1. IrLi (P-6m2): AM05 E_f -0.14 eV/atom
2. GaMnV (I4mm): DFT (r2SCAN) E_f -0.12 eV/atom